3R-MoSe2 in R3m (-2% uniaxial strain along [11-20]) was studied in r2SCAN+D3(BJ), where its lowest zone-centre optic mode frequency (negative when imaginary) equals 171.1 cm⁻¹.
Within PBEsol, SrMn2P2 in #164 is found to have a total magnetic moment per atom of 0.70 μB/atom.
LaIrAs in I41md (+2% biaxial strain in the (100) plane) was studied in PET-MAD-S 1.6 (machine-learned potential), where its volume per atom equals 22.4 Å^3/atom.
Within PET-OMAD-S (machine-learned potential), GaAl5As6 in #25 is found to have a Debye temperature from elastic wave velocities of 354.3 K.